With r²SCAN, we obtain for WTeO6 in No. 143 a density of 6.966 g/cm³, a mean distance to the nearest neighbour of 1.902 Å, a lattice constant a of 5.064 Å and a lattice constant c of 13.12 Å.

With rVV10, we obtain for Zr3TaSe8 in No. 166 a density of 5.844 g/cm³, a mean distance to the nearest neighbour of 2.673 Å, a lattice constant a of 7.486 Å, a lattice constant c of 19.08 Å and a mean distance from the Ta site to its 6 nearest neighbours of 2.645 Å.

With HSE06+D3, we obtain for BiN9 in No. 148 a density of 3.803 g/cm³, a mean distance to the nearest neighbour of 1.275 Å, a lattice constant a of 7.151 Å, a lattice constant c of 19.82 Å and a mean distance from the Bi site to its 3 nearest neighbours of 2.294 Å.

With r²SCAN+rVV10, we obtain for Sn2HfPbO6 in No. 146 a density of 6.862 g/cm³, a mean distance to the nearest neighbour of 2.103 Å, a lattice constant a of 5.431 Å, a lattice constant c of 20.44 Å and a mean distance from the Pb site to its 6 nearest neighbours of 2.183 Å.

With r²SCAN, we obtain for HgSnBi2 in I-42d a density of 7.935 g/cm³, a mean distance to the nearest neighbour of 2.919 Å, a lattice constant a of 6.789 Å, a lattice constant c of 13.39 Å and a mean distance from the Hg site to its 4 nearest neighbours of 2.911 Å.

Calculations on Zr3CrIn2C2 in P3m1 with r²SCAN yield a density of 6.992 g/cm³, a mean distance to the nearest neighbour of 2.435 Å, a lattice constant a of 3.299 Å, a lattice constant c of 14.59 Å and a mean distance from the Cr site to its 3 nearest neighbours of 2.093 Å.

With r²SCAN, we obtain for MgCoMn2B in No. 123 a density of 5.153 g/cm³, a mean distance to the nearest neighbour of 2.154 Å, a lattice constant a of 4.164 Å, a lattice constant c of 3.790 Å and a mean distance from the Mn site to its 2 nearest neighbours of 2.082 Å.

With PBEsol, we obtain for LaErNi4Ga2 in P-6m2 a density of 8.419 g/cm³, a mean distance to the nearest neighbour of 2.504 Å, a lattice constant a of 4.119 Å, a lattice constant c of 9.135 Å and a mean distance from the Er site to its 14 nearest neighbours of 3.021 Å.

Calculations on C4H3As3 in No. 7 with HSE06+D3 yield a density of 2.528 g/cm³, a mean distance to the nearest neighbour of 1.358 Å, a lattice constant a of 5.740 Å, a lattice constant b of 4.447 Å, a lattice constant c of 14.26 Å and a β of the conventional cell of 95.23 °.

With r²SCAN, we obtain for HfBi in No. 194 a density of 12.35 g/cm³, a mean distance to the nearest neighbour of 2.952 Å, a lattice constant a of 4.232 Å, a lattice constant c of 13.43 Å and a mean distance from the Bi site to its 6 nearest neighbours of 2.965 Å.

Calculations on SbGaSe2Te in No. 8 with r²SCAN+D3(BJ) yield a density of 5.623 g/cm³, a mean distance to the nearest neighbour of 2.635 Å, a lattice constant a of 6.949 Å, a lattice constant b of 4.007 Å, a lattice constant c of 10.39 Å and a β of the conventional cell of 103.0 °.

With PBEsol, we obtain for CuPt3Au3In3 in No. 156 a density of 14.22 g/cm³, a mean distance to the nearest neighbour of 2.671 Å, a lattice constant a of 4.416 Å, a lattice constant c of 10.96 Å and a mean distance from the Pt site to its 11 nearest neighbours of 2.825 Å.